DFT-PBEsol run on Ba3CdO4 (Amm2, #38), using the Ba3PbO4 cell parameters finished: optical transition energy (median) = 6.029 eV
HSE06+D3(BJ) run on SrBi4O6Br2 (I4/mmm, #139) finished: lowest zone-center optical phonon frequency (negative if imaginary) = 28.10 cm-1
PET-OMAD-S (machine-learned potential) run on Nb8Au (I4/mmm, #139), -2% biaxial strain parallel to (001) finished: atomic volume = 17.2 A^3/atom
DFT-r2SCAN run on Ag5Pd5Sn2 (Pmmm, #47) finished: cell parameter a = 4.176 Å, cell length b = 4.178 Å, cell parameter along the c axis = 11.66 Å, crystal density = 10.69 g/cm^3, nearest-neighbor distance averaged over all atoms = 2.820 Å
DFT-HSE06 run on Ti4O5 (I4/m, #87), +1% biaxial strain parallel to (100) finished: DOS near E_F (about ±0.2 eV) = 0.296 states/eV per atom, E_strain = -0.124 meV per atom, mean in-plane stress (negative in compression) = 4.194 GPa
SevenNet-0 (machine-learned potential) run on Ag4Cu3Al (I4/mmm, #139), +1.2% [001] uniaxial strain finished: atomic volume = 15.4 A^3/atom
DFT (LDA) run on KCu4S3 (P4/mmm, #123), -1% biaxial strain parallel to (001) finished: DOS near E_F (about ±0.2 eV) = 0.460 states/eV per atom
DFT-PBEsol run on CuIF6 (P3m1) finished: DOS near E_F (about ±0.4 eV) = 0.352 states/eV per atom, configurational energy (R-3 ordering taken as zero) = 62.28 meV per atom
HSE06+D3 run on C2H8ClN (C2/m, #12) finished: calculated direct band gap = 7.021 eV, hole effective mass (harmonic mean over directions) = 2.058 mₑ
DFT-PBEsol run on Hg3Cd2S5 (R3m) finished: atomic volume = 25.2 A^3/atom
HSE06+D3(BJ) run on XeC2O4F2 (C2/m), at 1 GPa finished: calculated direct band gap = 5.447 eV
MS1 run on rock-salt ScSb finished: DOS near E_F (about ±0.2 eV) = 0.156 states/eV per atom, mean magnitude of the group velocity on the Fermi surface = 7.164 10⁵ m/s
DFT (LDA) run on V2GaGe (P63/mmc, #194) finished: calculated bandgap energy = 0.00 eV
r²SCAN+D3(BJ) run on HfVSe4 (P21/m, #11), ferromagnetic configuration finished: DOS near E_F (about ±0.4 eV) = 0.386 states/eV per atom, spin polarization ratio near the Fermi energy = 67.39 %, largest local magnetic moment (spin contribution) = 1.400 μB
DFT-PBEsol run on Rb2Sc2As2S (I4/mmm, #139) finished: formation energy = -1.08 eV per atom
PBEsol+DMFT run on TaV3B4 (Cm), Cm order finished: highest long-lived on-site d-electron moment in the paramagnetic (PM) phase = 0.074 μB, max. instantaneous d moment = 1.781 μB, quasiparticle mass enhancement = 1.162